a-Si3N4 surface at coverages of 4.3 nm⁻² for F and 4.3 nm⁻² for NH, reaction Ru(tmm)(CO)3 → RuC7H6O3* (in which the surface's Si-N bond parts; Ru(tmm)(CO)3 = tricarbonyl(trimethylenemethane)ruthenium), 1.16 nm² cell by r2SCAN+rVV10 (remark: its edge-sharing tetrahedra may be unusually reactive; one patch of a glass that a learned potential made; the slab has a lower form) → d(O–Si) of the new bond in the product 1.65 Å, d(C–N) of the new bond in the product 1.34 Å
model SiOCH: methylated a-SiO2, 2.8 Si-CH3 nm⁻², 1.4 OH nm⁻², reaction C4H10O3P* + H2O → BuPO3H2 + OH* at a full inhibitor layer of butylphosphonic acid (bound by BuPO3H2 + OH* → PC4H10O3* + H2O; 0.7 per nm²), 1.45 nm² cell by r2SCAN+rVV10 (remark: one patch of a glass that a learned potential made; the slab may have a lower form) → d(O–Si) of the new bond in the product 1.62 Å